First-principles data

We ran r2SCAN on a complex of Ti on the Hf site and an interstitial N atom in monoclinic HfO₂ (net spin 0 μB at charge +1 and 1 μB at charge 0, in a metastable form at charge +1) (remark: one charge is never the lowest (negative U)) and found that its generalised configuration coordinate offset ΔQ between the +1 and 0 charge states is 2.42 amu^½ Å and its ΔR_max between charge states +1 and 0 is 0.19 Å. When Cu on the B site in c-BN (net spin 2 μB at charge 0 and 1 μB at charge -1, in a metastable form at charge 0) is calculated with HISS, the generalised configuration coordinate offset ΔQ between the 0 and -1 charge states is 0.73 amu^½ Å and the ΔR_max between charge states 0 and -1 is 0.07 Å. When Si on the Al site in alpha-Al₂O₃ (net spin 1 μB at charge 0 and 0 μB at charge -1, in a metastable form at charge -1) is calculated with r2SCAN (remark: one charge is never the lowest (negative U)), the generalised configuration coordinate offset ΔQ between the 0 and -1 charge states is 1.66 amu^½ Å and the ΔR_max between charge states 0 and -1 is 0.17 Å. When Ir on the Ti site in antiferrodistortive SrTiO₃ (net spin 1 μB at charge 0 and 0 μB at charge -1) is calculated with DD-r2SCAN (remark: depends on the cell's size; may include a distortion of the host itself), the generalised configuration coordinate offset ΔQ between the 0 and -1 charge states is 1.39 amu^½ Å and the ΔR_max between charge states 0 and -1 is 0.06 Å. We ran HSE06 on In_Hf point defect close to the interface of amorphous HfO₂ on amorphous In₂O₃ (1.3 Å into the amorphous HfO2 from interface 1, at a site bonded to 6 O) (remark: one site in one model; involves a charge at which the stack's own anions bond to each other; not converged with the cell's size; this method missed its lab check; includes rebonding) and found that its mass-weighted structural difference between the equilibrium geometries in charge states +1 and -1 is 22.5 amu^½ Å. We ran r2SCAN on P on S's site in zinc-blende ZnS in F-43m (net spin 1 μB at charge 0 and 0 μB at charge -1) and found that its generalised configuration coordinate offset ΔQ between the 0 and -1 charge states is 2.21 amu^½ Å and its ΔR_max between charge states 0 and -1 is 0.12 Å. We ran r2SCAN on a complex of Li on the Ga site and S on the N site in wurtzite GaN (net spin 2 μB at charge +1 and 1 μB at charge 0) (remark: one charge would lose its carrier to a band) and found that its generalised configuration coordinate offset ΔQ between the +1 and 0 charge states is 1.44 amu^½ Å and its ΔR_max between charge states +1 and 0 is 0.15 Å. We ran HSE06 on Ag on the In site in zinc-blende InP in F-43m, No. 216 (net spin 1 μB at charge -1 and 0 μB at charge -2) and found that its generalised configuration coordinate offset ΔQ between the -1 and -2 charge states is 2.30 amu^½ Å and its ΔR_max between charge states -1 and -2 is 0.08 Å. We ran DD-r2SCAN on Sr on the La site in rhombohedral LaAlO₃ (net spin 2 μB at charge +1 and 1 μB at charge 0) and found that its generalised configuration coordinate offset ΔQ between the +1 and 0 charge states is 2.61 amu^½ Å and its ΔR_max between charge states +1 and 0 is 0.10 Å. When a Sc monovacancy in cubic Sc₂O₃ in Ia-3, No. 206 (on the Sc site with 6 O neighbours at a mean 2.12 Å, net spin 1 μB at charge +2 and 0 μB at charge +1) is calculated with r2SCAN (remark: the same atoms are lower as another defect; the spin is unsure; may be a broken-symmetry spin state), the generalised configuration coordinate offset ΔQ between the +2 and +1 charge states is 1.75 amu^½ Å and the ΔR_max between charge states +2 and +1 is 0.14 Å. When Ga_Al point defect close to the interface of amorphous Al₂O₃ on amorphous InGa₃Zn₂O₈ (0.3 Å into the amorphous Al2O3 from interface 2, at a site bonded to 4 O) is calculated with HSE06 (remark: one site in one model; involves a charge at which the stack's own anions bond to each other; this method missed its lab check; includes rebonding), the mass-weighted structural difference between the equilibrium geometries in charge states +2 and 0 is 12.1 amu^½ Å. We ran HSE06 on a complex of a C-on-Si antisite defect and F on the C site in 4H-SiC (on the hexagonal site of Si and the quasi-cubic site of C, net spin 1 μB at charge +2 and 0 μB at charge +1) (remark: may be a broken-symmetry spin state) and found that its generalised configuration coordinate offset ΔQ between the +2 and +1 charge states is 3.22 amu^½ Å and its ΔR_max between charge states +2 and +1 is 0.64 Å. When a complex of a substitutional Au atom and a substitutional Ga atom in diamond cubic Si in Fd-3m, No. 227 (net spin 2 μB at charge 0 and 1 μB at charge -1) is calculated with r2SCAN (remark: the spin is unsure), the generalised configuration coordinate offset ΔQ between the 0 and -1 charge states is 2.18 amu^½ Å and the ΔR_max between charge states 0 and -1 is 0.11 Å. We ran HSE06 on a complex of the O self-interstitial and the O self-interstitial in monoclinic InGaZnO₄ in P2/m, No. 10 (with its cations ordered, net spin 0 μB at charge 0 and 1 μB at charge -1, in a metastable form at charge 0) (remark: it has rearranged away from the named sites; one charge is never the lowest (negative U); the pair isn't bound at some charges) and found that its generalised configuration coordinate offset ΔQ between the 0 and -1 charge states is 8.06 amu^½ Å and its ΔR_max between charge states 0 and -1 is 1.31 Å. We ran HISS on Cl on the O site in cubic Y₂O₃ (net spin 0 μB at charge +1 and 1 μB at charge 0) and found that its generalised configuration coordinate offset ΔQ between the +1 and 0 charge states is 2.78 amu^½ Å and its ΔR_max between charge states +1 and 0 is 0.14 Å. When a complex of a Si monovacancy and an interstitial H atom in β-Si₃N₄ in P6₃/m, No. 176 (net spin 0 μB at charge -1 and 1 μB at charge -2, in a metastable form at charge -1) is calculated with r2SCAN (remark: a lower electronic state was found; one charge is never the lowest (negative U)), the generalised configuration coordinate offset ΔQ between the -1 and -2 charge states is 0.45 amu^½ Å and the ΔR_max between charge states -1 and -2 is 0.03 Å.